First-principles data

* GaSb (space group F4̄3m), interstitial H at the Ga core of the 30° Shockley partial, Burgers vector 1/6⟨112⟩, line along ⟨110⟩, glide plane (111), core structure: glide set, with its core atoms paired along the line, one defect per 17.3 Å of line: r²SCAN (remark: not checked against measurements) (+1/-1) transition level above the bulk valence band maximum for the defect in bulk material 0.31 eV
* ZnO (space group P6₃mc), As on O's site at the perfect basal screw dislocation, Burgers vector 1/3⟨11-20⟩, line along ⟨11-20⟩, core structure: shuffle set, in the middle of a six-membered ring, one defect per 12.9 Å of line: r²SCAN (remark: not checked against measurements) ε(+3/+1) − E_VBM,bulk at the core 0.69 eV, (+3/+1) transition level above the bulk valence band maximum for the defect in bulk material 0.16 eV, (+1/0) transition level above the bulk valence band maximum for the defect in bulk material 0.54 eV, (0/-1) transition level above the bulk valence band maximum for the defect in bulk material 1.13 eV
* AlAs (space group F4̄3m), As on Al's site at the Al core of the 30° Shockley partial, Burgers vector 1/6⟨112⟩, line along ⟨110⟩, glide plane (111), core structure: glide set, with its core atoms paired along the line, one defect per 16.1 Å of line: r²SCAN (remark: not checked against measurements; includes the potential of a charged line, which depends on the cell) ε(+2/+1) − E_VBM,bulk at the core 0.89 eV, ε(+1/0) − E_VBM,bulk at the core 1.30 eV
* SiC (space group F-43m), interstitial F at the C core of the 90° Shockley partial, Burgers vector 1/6⟨112⟩, line along ⟨110⟩, glide plane (111), core structure: glide set, with the double-period reconstruction, one defect per 12.3 Å of line: r²SCAN (remark: not checked against measurements) ε(+1/0) − E_VBM,bulk at the core 0.66 eV, ε(0/-1) − E_VBM,bulk at the core 1.55 eV, (+1/-1) transition level above the bulk valence band maximum for the defect in bulk material 0.71 eV
* GaP (space group F4̄3m), interstitial Li at the P core of the Lomer edge dislocation, Burgers vector 1/2⟨110⟩, line along ⟨110⟩, glide plane (001), core structure: 5/7 ring, one defect per 15.4 Å of line: HSE06 on r2SCAN geometries (remark: not checked against measurements; includes the potential of a charged line, which depends on the cell; the crystal between the cell's cores is strongly sheared) ε(+1/-1) − E_VBM,bulk at the core 1.09 eV
* InP (space group F4̄3m), S on P's site at the P core of the 90° Shockley partial, Burgers vector 1/6⟨112⟩, line along ⟨110⟩, glide plane (111), core structure: glide set, with the double-period reconstruction, one defect per 16.7 Å of line: HSE06 on r2SCAN geometries (remark: not checked against measurements; includes the potential of a charged line, which depends on the cell) ε(+1/-1) − E_VBM,bulk at the core 0.79 eV